* one Cl atom replacing one O atom in amorphous Ga-Zn oxide (Ga:Zn atomic ratio 1:2), O site, original bond lengths 1.85 Å (Ga) and 1.97, 2.02, 2.12 Å (Zn): HSE06 (remark: a learned potential made the glass; not checked against measurements; one site in one model; the ion has left its site, so it's more like an interstitial near a neutral vacancy) (+1/-1) transition level below the conduction band -0.01 eV
* RuO3(OH) on CsCl-structured RuSi(110), mixed Ru/Si termination: rev-vdW-DF2 shortest adsorbate-surface Ru-Ru bond length 2.42 angstrom, smallest bond length between Ru of the adsorbate and Si of the surface 2.92 angstrom, smallest bond length between O of the adsorbate and Si of the surface 1.67 angstrom, length of the longest Ru-O bond within the adsorbed species 2.18 angstrom, length of the O–H bond in the adsorbed state 0.98 angstrom
* Lu6Ni2Ga [Immm], r2SCAN structure, axes a < b < c: LAK Sharvin conductance per unit area through the (111) plane 0.229 ×10¹⁵ S/m²
* TiN(111) with a mixed O/OH termination (O:OH = 2:1) filling all sites of the next N layer, surface O atom (bonded to 3 Ti; 0.1 Å below the adsorbate-free surface's top heavy atom) beside intact adsorbed MoCl5, 1.08 nm⁻² coverage: r2SCAN on r2SCAN+rVV10 geometries (remark: an idealized termination; may be in another magnetic state; a bond of the surface opens) initial-state Bader charge of O (no core hole) -1.19 e, Bader charge on core-ionised O, counting the hole's positive charge -0.78 e
* gaseous Ti(NMe2): PBE0-D3(BJ) broken-symmetry (BS) doublet energy referenced to the quartet 36.6 kJ mol⁻¹
* B2 HfOs, geometry optimized at the r²SCAN level: LAK Sharvin conductance per unit area through the (001) plane 0.203 ×10¹⁵ S/m², Sharvin conductance per unit area through the (110) plane 0.209 ×10¹⁵ S/m², Sharvin conductance per unit area through the (111) plane 0.211 ×10¹⁵ S/m²
* the (10-15)[1-210] symmetric tilt grain boundary in hcp Zr: r2SCAN (remark: this method missed its lab check) grain boundary formation energy 0.721 J m⁻², interface excess volume per area 0.01 angstrom
* Co in place of one Ir atom in the top plane of the Ir(111) surface: r2SCAN+rVV10 on rescaled rev-vdW-DF2 geometries (remark: the same calculation in rev-vdW-DF2 missed its lab check on pure metals) Co-for-Ir replacement energy (reference states: ferromagnetic solid for Co, elemental solid for Ir) 0.09 eV, solute segregation energy (zero at the corresponding site 4.4 Å deep, negative where this site is more stable) -0.12 eV